Simulation summary

r2SCANh predicts that chalcopyrite CuGaTe2 has a theoretical band gap of 1.3 eV. As measured, it has a band gap of 1.23 eV (chalcopyrite).

r2SCAN meta-GGA gives TiTaC2 in P4/mmm a theoretical band gap of 0.0 eV.

r2SCAN meta-GGA gives a (1 0 7) slab of Pt4 Si4 Y3 in Immm, #71 a work function of 4.1 eV.

r2SCAN+rVV10 gives Bi2 Ca3 O7 in Cmc2_1, #36 a density of 6.16 g/cm³, an energy above competing phases of 65 meV/atom, a cohesive energy of 4.86 eV/atom and a states at Fermi level of 0.20 per eV per atom.